Crystal, Space group, System, Theory, Remark, Result
Cs₃(B₁₂H₁₂)Br, No. 166, at 300 kelvin, r²SCAN, -, lattice thermal conductivity 0.55 W/(m K); isotopically pure lattice thermal conductivity 0.56 W/(m K); lattice thermal conductivity in 100 nm grains 0.48 W/(m K); lattice thermal diffusivity 0.42 mm²/s
K₃CoO₂, No. 62, -, r²SCAN, -, mean Bader basin volume (K) 21.3 Å³; mean Bader basin volume (Co) 28.3 Å³; mean Bader basin volume (O) 18.0 Å³
TlAgUSe₃, No. 63, -, r2SCAN+rVV10, -, "band centre from the valence band top (filled shells, Tl 6s) -5.07 eV; band centre from the valence band top (filled shells, Ag 4d) -4.57 eV"
Mo₂Cr, No. 63, -, r2SCAN + SOC, -, "orbital moments (spins along b, Cr) -0.004 μB; orbital moments (spins along a, Cr) -0.005 μB"
La₅Bi₃Br, No. 193, -, r2SCAN+rVV10, -, field gradient Vzz (Bi) 11.6 ×10²¹ V/m²; field gradient's asymmetry (Bi) 0.14; quadrupole coupling size (Bi) 118 MHz; highest NQR line (Bi) 19.7 MHz; field gradient Vzz (Br) -5.37 ×10²¹ V/m²; field gradient's asymmetry (Br) 0.00
WPt₆Ga, No. 123, -, r²SCAN, -, field gradient Vzz (W) 0.95 ×10²¹ V/m²; field gradient's asymmetry (W) 0.00
Na3WO4Cl, P4/nmm, at 300 K, r²SCAN, -, lattice thermal diffusivity 0.58 mm²/s; heat capacity weighted anharmonic linewidth percent of frequency 5.4
TlMnCrI6, P312, -, r2SCAN + SOC, -, "orbital moments (spins along c, Mn) 0.031 μB; orbital moments (spins along c, I) 0.012 μB; orbital moments (spins along [1 −1 0], Mn) 0.027 μB; orbital moments (spins along [1 −1 0], I) 0.012 μB"
glassy Al₄₀O₆₀, -, substitutional chromium on the aluminum site (Cr_{Al}), HSE06, this method missed its lab check; a learned potential made the glass; only 2 of 6 sites gave a value, standard deviation over sites of the vertical level above valence band (charge +3 to +2) 1.03 eV
NiAlS₂, No. 24, -, r²SCAN, -, "rms displacement at 298 K (S, a) 0.088 Å; rms displacement at 298 K (S, b) 0.091 Å; rms displacement at 298 K (S, c) 0.090 Å"
Ba₂LaRuO₆, No. 148, at 300 kelvin, r²SCAN, -, lattice thermal conductivity (a) 1.4 W/(m K); lattice thermal conductivity (b) 1.4 W/(m K); lattice thermal conductivity (c) 1.4 W/(m K)
Bi₂Se₂S, No. 160, p-type carriers, r2SCAN + SOC, "The undoped crystal's own electrons and holes change the coefficient by 10 μV/K or more up to 10¹⁸ per cm³ at 300 K, up to 10¹⁹ at 600 K and up to 10²⁰ at 900 K, and the second set's often at heavier doping and lower temperature too. Those values, of which some even have their sign reversed, hang on the gap, and on giving electrons and holes the same relaxation time. r2SCAN usually makes a gap too narrow. HSE06 gives these bands a gap of 0.38 eV", Seebeck coefficient at 600 K (doping 1e+18 per cm³) -38 μV/K